DFT results

crystal	functional	remark	result	observed
Fm-3m Mg2Si(110) on P212121 Ag2SiO3(011)	r2SCAN+rVV10 with HSE06 band edges	-	valence offset (film less substrate) 1.67 eV; conduction offset (film less substrate) 0.18 eV	-
cubic HfO$_2$(111)/Sr$_3$SiO$_5$(101) junction	r2SCAN+rVV10 with HSE06 band edges	-	valence offset (film less substrate) -0.75 eV; conduction offset (film less substrate) -0.93 eV	-
CuGaS$_2$(101)/CuAlS$_2$(101) junction, lattice match 2	r2SCAN+rVV10 with HSE06 band edges	not checked against measurements	valence offset (film less substrate) 0.30 eV; conduction offset (film less substrate) -0.65 eV	-
SrS$_2$(112)/RbHoS$_2$(10-14) junction	r2SCAN+rVV10 with HSE06 band edges	4f levels left out	valence offset (film less substrate) 1.05 eV; conduction offset (film less substrate) 0.27 eV	-
F-43m CuCl(110) on F-43m SiGe(110)	r2SCAN+rVV10	this method missed its lab check	valence offset (film less substrate) -1.39 eV; conduction offset (film less substrate) -1.18 eV	-
MgSc$_2$S$_4$(110)/PbSe(110) junction	r2SCAN+rVV10 with HSE06 band edges	-	valence offset (film less substrate) -1.81 eV	-
hexagonal ZnS(10-10) [4H polytype]/SrNb$_2$O$_6$(011) junction	r2SCAN+rVV10 with HSE06 band edges	-	valence offset (film less substrate) 1.20 eV; conduction offset (film less substrate) 0.13 eV	-
Sr$_3$P$_4$(010)/GeS(100) junction	r2SCAN+rVV10 with HSE06 band edges	-	valence offset (film less substrate) 0.03 eV; conduction offset (film less substrate) -0.16 eV	-
MgAl$_2$O$_4$(111)/SrCO$_3$(001) junction	r2SCAN+rVV10 with HSE06 band edges	-	valence offset (film less substrate) 0.84 eV; conduction offset (film less substrate) 1.71 eV	-
Pnma GeSe(001) on Pn-3m SiC2N4(110)	r2SCAN+rVV10 with HSE06 band edges	-	valence offset (film less substrate) 2.37 eV; conduction offset (film less substrate) -1.86 eV	-
Cmcm La3TaO7(001) on Fd-3m La2Zr2O7(110)	r2SCAN+rVV10 with HSE06 band edges	-	valence offset (film less substrate) 0.57 eV; conduction offset (film less substrate) -0.05 eV	-
hexagonal BN(0001)/CaHI(001) junction	r2SCAN+rVV10 with HSE06 band edges	-	valence offset (film less substrate) -0.14 eV; conduction offset (film less substrate) 1.46 eV	-
ZnSnAs$_2$(110)/AgInSe$_2$(110) junction	HSE06 hybrid DFT	not checked against measurements	valence offset (film less substrate) 0.57 eV; conduction offset (film less substrate) 0.34 eV	-
ZnTe(110)/cubic CdSe(110) junction, lattice match 2	r2SCAN+rVV10 with HSE06 band edges	this method missed its lab check	valence offset (film less substrate) 0.76 eV; conduction offset (film less substrate) 1.41 eV	the interface of ZnTe with CdSe: valence band offset = 0.7 eV (ZnTe's edge is the higher, derived from conduction offset and gaps); the interface of ZnTe with CdSe (zincblende): conduction band offset = 1.22 eV (in size, film, type II alignment, x-ray photoelectron spectroscopy)
hexagonal CdS(10-10)/SnO$_2$(110) junction	r2SCAN+rVV10 with HSE06 band edges	this method missed its lab check	valence offset (film less substrate) 1.43 eV; conduction offset (film less substrate) 0.77 eV	-
InGaP$_2$(100) [zincblende (110)]/CuBr(110) junction	r2SCAN+rVV10	not checked against measurements	valence offset (film less substrate) -0.47 eV; conduction offset (film less substrate) 0.05 eV	-